Simulation summary

formula	space group	system	theory	remark	result
amorphous In-Zn-O with In:Zn = 1:1	-	In atom (bonded to 5 O; 1.81 Å from the defect) at an O vacancy (charge +2; the missing O was bonded to 4 In; nearest metals In at 1.8 Å, In at 2.3 Å, In at 2.7 Å, In at 2.7 Å and In at 3.4 Å)	r2SCAN	such values missed their lab check, which had only other elements; a learned potential made the glass; the structure isn't a minimum in HSE06; includes a lasting rearrangement of the glass	C_Q (e²qQ/h) of ¹¹⁵In -308 MHz; electric field gradient asymmetry parameter 0.71
TS for gas-phase activation of SiH₂Cl₂ by RhCl(CO)₂ via oxidative addition to form Rh(SiH₂Cl)Cl₂(CO)₂	-	on the singlet surface	ωB97X-D3(BJ)	-	absolute frequency of the imaginary mode 69 cm⁻¹; additional inter-reactant Cl–Si bond distance 2.87 Å; Mayer bond order of the additional Cl–Si bond between the two reactants 0.18; Hirshfeld group charge Q of the atoms originating from the first reactant 0.07 e
bare Ru(0001)	-	reaction Ru(C6H6)(chd) → C12H13Ru* + H* (by C-H scission; Ru(C6H6)(chd) = (benzene)(1,3-cyclohexadiene)ruthenium) at a full inhibitor layer of acetic acid (bound by AcOH → C2H3O2* + ½ H2; 7.6 per nm²), less one molecule per cell,, 1.57 nm² cell	rev-vdW-DF2//r2SCAN+rVV10	not checked against measurements	ΔETS (vs. separated reactants) 2.19 eV; activation barrier from the adsorbed state 2.64 eV; increase in TS energy caused by the inhibitor, relative to the uninhibited surface, each at its best site 4.81 eV; reaction energy to the adsorbed products, relative to the separated reactants 1.72 eV
the aqueous cleavage of the Si-Si bond of Si(OH)3-SiH2OH (a cluster model of silicon) by HF2⁻	-	3 further explicit waters, etchant at 1 mol/L, associative path	DLPNO-CCSD(T)/CBS//B3LYP-D4 plus ωB97M-V/SMD solvation	this method missed its lab check	free energy of activation ΔG_act (25 °C, max. rise from reactants or any prior minimum) 70.5 kJ mol⁻¹; common logarithm of the transition-state theory (TST) rate per bond per second in 1 molar etchant at 25 °C 0.4
RuAl (CsCl structure) Σ3 (111)[11̄0] STGB containing Cu substituted for Ru	-	number of solute atoms per unit GB area = 1.62 nm⁻²	r2SCAN + Landauer transport	this method missed its lab check on pure metals' clean boundaries; the solute hardly binds there; the solute's site lies off the boundary plane; the functionals differ widely on the added resistance; may not be converged	ΔRA relative to the clean boundary 0.25 fΩ m²; resistance-area product 1.75 fΩ m²; average electron reflection coefficient 70.9 %; G/A (Landauer) 0.4042 ×10¹⁵ S/m²
(101)-oriented alpha-cristobalite SiO₂ with 4.9 Q3 Si-OH surface sites per nm²	-	band of the antisymmetric C-H stretch of CH3 bonded to C (the higher in wavenumber of 2 such; 2 modes per cell) at the reacting site after the step O-H* + Hf(MeCp)2Me(OMe) → O-Hf(MeCp)2(OMe)* + CH4, 1.6 nm² supercell	PBEsol	the product may have lower forms	average length of the stretching bonds 1.101 Å
amorphous Al2O3 with 7.2 OH per nm²	-	reaction O-H* + Si3H8 → O-SiH(SiH3)2* + H2, 1.11 nm² cell, gas at 10 Pa	transition-state theory on rev-vdW-DF2//r2SCAN+rVV10	this method missed its lab check on sticking probabilities; a higher saddle may lie on the way; includes a surface proton's move; one patch of a glass that a learned potential made; other bonds change too; the slab has a lower form	log10(r_net / s⁻¹) per site at 150 °C, competing reactions neglected -4.2; log10(r_net / s⁻¹) per site at 250 °C, competing reactions neglected -3.7; log10(r_net / s⁻¹) per site at 350 °C, competing reactions neglected -3.4; log10(r_net / s⁻¹) per site at 450 °C, competing reactions neglected -3.1
GaInO₄Zn	P2/m, no. 10	Li on the Zn site adjacent to a vacant In site, ordered cation arrangement, most stable geometry at each charge q	r2SCAN	the pair may not be bound; the supercell may bias an open shell's anisotropy; not checked against measurements	linear strain dependence of the formation energy under in-plane biaxial tension on (001), defect charge -3, Fermi level pinned at the valence band edge -70 meV/%; dE_f/dε (uniaxial stress ∥ [100], tensile ε > 0, q = -3, EF = E_VBM) -4 meV/%
polar orthorhombic (Pca21) ZrO₂ with Ca on 3.12% of the cation sites and compensating vacancies on 1.56% of the O sites	-	(001) film, +3% biaxial strain, one Zr₃₁CaO₆₃ SQS, lowest-barrier unconstrained switching path found, 32 f.u.	r2SCAN+rVV10	-	volume per cation site at the transition state 35.63 Å^3; calculated bandgap energy (at the transition state) 3.9 eV
a-InGaZnO (In:Ga:Zn = 1:2:1)	-	O atom (neighbours Ga at 1.86 Å (which has 4 O), Ga at 1.92 Å (4 O), Zn at 2.15 Å (4 O), In at 2.39 Å (5 O); 3.26 Å from the defect) at an O vacancy (charge +1; the missing O was bonded to 1 In, 1 Ga and 1 Zn; nearest metals Ga at 1.9 Å, Zn at 2.0 Å, In at 2.6 Å, In at 3.1 Å and Ga at 3.4 Å)	LAK on r2SCAN geometries	not checked against measurements; a learned potential made the glass; this form is never the stable one in HSE06	A_iso(¹⁷O) -67.0 MHz; smallest-magnitude principal value of the ¹⁷O hyperfine tensor -58.0 MHz; oxygen-17 principal hyperfine parameter A of intermediate magnitude -58.3 MHz; ¹⁷O hyperfine tensor eigenvalue of greatest magnitude -84.7 MHz
Ge + Sb system (two neutral atoms in free space)	-	spin-polarized (unrestricted), lowest state found	scalar-relativistic r2SCAN	-	spin-squared expectation value ⟨S²⟩ at 0.7 Å 0.76; spin-squared expectation value ⟨S²⟩ at 0.8 Å 0.75; spin-squared expectation value ⟨S²⟩ at 0.9 Å 0.75; spin-squared expectation value ⟨S²⟩ at 1 Å 0.75; spin-squared expectation value ⟨S²⟩ at 1.1 Å 0.75; spin-squared expectation value ⟨S²⟩ at 1.2 Å 0.75
Al at the Cu(001)/TiN(001) coincidence interface	-	0.83 nm² of interface per solute atom, surface cell ratio 13:9, relative rotation 33.7°, residual TiN strain 1.5% / 1.5%	RPBE	the same calculation in r2SCAN missed its lab check; an idealized interface, with no sites tried inside the TiN	change in Griffith work of interfacial separation per solute atom (Rice-Wang, negative if embrittling), solute on the TiN fracture surface 1.77 eV
the gas-phase dissociation RhCp(CO)⁺ → Rh(CO)⁺ + Cp	-	-	ωB97M-V//ωB97X-D3(BJ)	not checked against measurements; unsure, as CCSD(T) disagrees	D(0 K) 3.78 eV
a free-standing (210) film of 6 cation layers cut from brookite (Pbca) TiO2	-	indexed on a 9.2 × 5.4 × 5.1 Å cell, bare	one-shot HSE06 on r2SCAN+rVV10 orbitals and geometries	not checked against measurements; one-shot gaps come out too wide in this compound; the k-mesh can miss a band edge	electron affinity χ (two-surface average) 4.04 eV; calculated bandgap energy (counting any surface states) 4.2 eV
Ta_Al in RhAl(110) (Al/Rh-terminated, site depth 2.2 Å)	-	-	rev-vdW-DF2	this method missed its lab check on pure metals	substitutional formation energy E_form (Ta supplied by solid tantalum, Al removed to solid aluminum) 1.03 eV; energy of segregation from the corresponding site 4.3 Å deep to this site (negative if favorable) -0.47 eV
gallium substituting for a single nickel atom 3.8 Å beneath the nickel-terminated (100) surface of delta-Ni₂Si	-	off-site relaxation of Ga, indices for a cell with b < a < c	r2SCAN+rVV10 on rescaled rev-vdW-DF2 geometries	the same calculation in rev-vdW-DF2 missed its lab check on pure metals; the clean slab may be magnetic; a host atom moved far off its site	E_sub (Ga from GaH₃(g) − 3/2 H₂(g), Ni to FM bulk Ni) -0.40 eV